Relaxed structures from a DFT study of interstitial Pd in Ga3AlP4 (P-43m)

They can include metastable forms and reference structures, such as a clean host or a free molecule. Learned potentials proposed many of the starting structures, and made any amorphous part.

A periodic cell (Al6Ga18P24Pd, charge +4), relaxed in DD-RSH-CAM:
49
Lattice="-5.4595 -5.4595 5.4595 -5.4595 5.4595 5.4595 -5.4595 0 -10.9189" pbc="T T T"
P -6.782 -1.331 -9.53
P -6.804 1.378 -6.805
Ga -8.374 -2.589 -5.636
Al -5.451 0.012 -5.451
Ga -8.222 2.758 -5.514
P -9.506 -4.086 -4.109
P -6.802 -1.447 -4.113
P -12.247 -1.342 -4.102
P -9.539 1.375 -4.111
Ga -8.177 0.002 -2.765
Ga -2.67 0.057 -2.752
Ga -10.923 -2.73 -2.738
Ga -10.899 2.726 -2.743
Ga -5.246 -2.583 -2.579
P -9.473 -1.419 -1.449
P -6.809 1.379 -1.415
P -3.971 -1.23 -1.271
P -12.316 1.387 -1.329
P -9.622 4.039 -1.293
Al -10.789 -0.098 -0.153
Ga -8.176 -2.737 -0.019
Al -5.459 0.055 0.002
Ga -8.154 2.732 -0.033
P -9.547 -4.086 1.345
P -12.26 -1.27 1.342
P -6.83 -1.332 1.308
Pd -12.248 1.386 1.333
P -6.828 4.113 1.337
P -9.587 1.382 1.352
P -4.085 1.401 1.35
Ga -10.853 -2.698 2.747
Ga -5.494 -2.715 2.679
Ga -8.191 -0.047 2.743
Ga -2.711 0.047 2.703
Ga -5.468 2.727 2.696
Ga -13.76 -0.123 2.853
P -4.204 -1.237 3.988
P -12.214 1.386 4.04
P -6.766 -4.067 4.115
P -9.518 -1.371 4.112
P -6.853 1.396 4.055
P -4.116 4.09 4.062
Al -5.432 5.427 5.423
Ga -8.156 -2.733 5.464
Al -10.861 -0.039 5.454
Al -5.498 0.062 5.451
Ga -8.133 2.746 5.483
P -9.55 1.4 6.807
Ga -8.234 -0.052 8.159

A periodic cell (Al6Ga18P24Pd, charge +3, net moment 1 μB), relaxed in DD-RSH-CAM:
49
Lattice="-5.4595 -5.4595 5.4595 -5.4595 5.4595 5.4595 -5.4595 0 -10.9189" pbc="T T T"
P -6.799 -1.356 -9.524
P -6.817 1.378 -6.808
Ga -8.378 -2.589 -5.579
Al -5.458 0.024 -5.46
Ga -8.221 2.753 -5.495
P -9.565 -4.09 -4.106
P -6.803 -1.403 -4.11
P -12.269 -1.326 -4.09
P -9.551 1.383 -4.094
Ga -8.171 0.018 -2.758
Ga -2.67 0.054 -2.759
Ga -10.951 -2.724 -2.74
Ga -10.909 2.726 -2.707
Ga -5.24 -2.579 -2.638
P -9.488 -1.412 -1.458
P -6.795 1.375 -1.41
P -3.978 -1.245 -1.288
P -12.32 1.379 -1.284
P -9.605 4.044 -1.284
Ga -8.169 -2.737 -0.053
Al -10.773 -0.099 -0.106
Al -5.453 0.049 0
Ga -8.125 2.735 -0.023
P -9.534 -4.084 1.329
P -6.814 -1.356 1.302
P -12.261 -1.311 1.341
Pd -12.251 1.381 1.339
P -9.529 1.375 1.343
P -4.086 1.393 1.349
P -6.803 4.133 1.324
Ga -10.857 -2.708 2.729
Ga -5.483 -2.722 2.685
Ga -8.162 -0.035 2.724
Ga -2.712 0.046 2.704
Ga -5.462 2.736 2.697
Ga -13.783 -0.122 2.805
P -4.191 -1.246 4.005
P -12.211 1.384 3.993
P -6.784 -4.066 4.107
P -9.507 -1.37 4.084
P -6.833 1.391 4.062
P -4.13 4.091 4.087
Al -10.853 -0.027 5.418
Al -5.465 5.435 5.439
Ga -8.164 -2.723 5.465
Al -5.492 0.059 5.462
Ga -8.14 2.735 5.478
P -9.55 1.389 6.806
Ga -8.244 -0.04 8.19

A periodic cell (Al6Ga18P24Pd, charge +2), relaxed in DD-RSH-CAM:
49
Lattice="-5.4595 -5.4595 5.4595 -5.4595 5.4595 5.4595 -5.4595 0 -10.9189" pbc="T T T"
P -6.841 -1.396 -9.493
P -6.868 1.364 -6.758
Ga -8.436 -2.665 -5.508
Al -5.485 -0.02 -5.451
Al -10.949 0.041 -5.42
Ga -8.248 2.769 -5.447
P -9.717 -4.104 -4.08
P -6.815 -1.463 -4.097
P -9.559 1.369 -4.048
Ga -2.694 0.042 -2.773
Ga -11.033 -2.728 -2.707
Ga -8.166 -0.022 -2.74
Ga -10.936 2.706 -2.66
P -9.523 -1.429 -1.446
P -6.766 1.36 -1.43
P -3.986 -1.288 -1.311
P -9.59 4.02 -1.265
P -12.332 1.349 -1.237
Ga -8.167 -2.755 -0.073
Al -10.729 -0.063 -0.054
Al -5.443 0.022 -0.012
Al -0.09 -0.034 0.006
Ga -8.066 2.72 -0.018
P -9.553 -4.097 1.307
P -6.796 -1.393 1.293
P -9.408 1.35 1.334
P -6.779 4.138 1.33
P -12.274 -1.278 1.357
Pd -12.272 1.341 1.359
P -4.098 1.372 1.359
Ga -10.854 -2.694 2.711
Ga -5.486 -2.747 2.697
Ga -8.102 -0.036 2.718
Ga -2.741 0.025 2.735
Ga -5.463 2.732 2.714
Ga -13.873 -0.078 2.777
Ga -10.662 2.801 2.772
P -4.2 -1.287 4.046
P -12.224 1.359 3.966
P -6.829 -4.082 4.097
P -9.497 -1.359 4.07
P -6.807 1.372 4.095
P -4.161 4.098 4.124
Al -10.864 -0.021 5.399
Ga -8.186 -2.725 5.47
Ga -8.159 2.707 5.487
P -6.857 -1.323 6.848
P -9.562 1.362 6.817
Ga -8.259 -0.031 8.233

A periodic cell (Al6Ga18P24Pd, charge +1, atomic moments summing to 0.6 μB), relaxed in r2SCAN with forces of up to 0.19 eV/Å left:
49
Lattice="-5.4595 -5.4595 5.4595 -5.4595 5.4595 5.4595 -5.4595 0 -10.9189" pbc="T T T"
P -6.83 1.371 -6.814
Ga -8.276 2.654 -5.503
Ga -8.188 -2.649 -5.446
Al -5.448 0.022 -5.44
P -6.813 -1.32 -4.079
P -9.577 1.371 -4.062
P -9.586 -3.978 -4.033
Ga -5.459 -2.701 -2.728
Ga -10.997 -2.636 -2.674
Ga -8.19 0.012 -2.715
Ga -2.718 0.006 -2.705
Ga -10.92 2.767 -2.726
Ga -5.397 2.651 -2.647
P -4.104 -1.343 -1.361
P -12.29 1.394 -1.363
P -6.806 -4.054 -1.336
P -9.55 -1.342 -1.345
P -6.835 1.354 -1.33
P -9.558 4.099 -1.34
Ga -8.191 -2.702 0.025
Al -10.882 0.043 0.024
Al -5.465 -0.002 0.021
Al -0.057 0.01 -0.002
Ga -8.188 2.737 0.01
Pd -13.825 -0.249 0.245
P -9.524 -4.099 1.377
P -1.378 -1.354 1.376
P -6.834 -1.339 1.385
P -9.545 1.401 1.388
P -4.086 1.363 1.365
P -6.839 4.119 1.363
P -12.147 -1.373 1.457
Ga -5.477 -2.694 2.743
Ga -8.21 0.008 2.739
Ga -2.745 0.001 2.739
Ga -5.55 2.653 2.661
Ga -13.666 0.042 2.832
P -4.171 4.083 3.991
P -6.826 -4.056 4.101
P -9.558 -1.341 4.121
P -4.113 -1.336 4.101
P -6.858 1.371 4.113
Ga -8.201 -2.714 5.469
Al -10.919 0.016 5.477
Al -5.468 0.023 5.462
Ga -8.206 2.758 5.462
P -6.853 -1.325 6.81
P -9.587 1.421 6.823
Ga -8.221 0.043 8.139
